formula; space group; system; method; remark; result
orthorhombic Ba4Cu2Sc2O9 (barium copper scandium oxide); Fmmm; -; r²SCAN; -; "shear modulus 48 GPa; Young's modulus 124 GPa"
cubic K6CdBr8 (potassium cadmium bromide); Fm-3m; -; r2SCAN+rVV10; -; volume 36.2 Å³/atom
rhombohedral Ta3C (tantalum carbide); R-3m; -; PBEsol; -; "shear modulus 52 GPa; Young's modulus 147 GPa"
cubic F64SbSi15; P-43m; -; rev-vdW-DF2; -; energy of formation -3.11 eV/atom
monoclinic Sc2FeSi2 (scandium iron silicide); C2/m; -; PBEsol; -; "density 4.25 g/cm³; energy above competing phases -4 meV/atom; states at Fermi level 0.70 per eV per atom"
MgAl6O10; Cm; interstitial Mn; r²SCAN; with the framework broken; binding energy of one added Mn atom -4.11 eV
Hg2Si2Sb3P; C2; -; r2SCAN+rVV10; -; energy of the cheapest swap of two unlike atoms 0.64 eV
triclinic FeGeSi30; P1; Te interstitial (Te_i); the study of a defect (r2SCAN, against HSE06's band edges); -; "defect's formation energy in mid-gap, under the growth that favours it 0.69 eV; interstitial's formation energy in mid-gap, from its element 0.47 eV"